Simulation summary

When monoclinic arsenic dioxide (C2/c, monoclinic) is calculated with an independent-particle absorption spectrum (r2SCAN, shifted to G0W0's gap), the birefringence at 230 nm is 0.247, the refractive index at 230 nm is 2.55 and the calculated height of the onset of absorption above the band gap is 0.28 eV.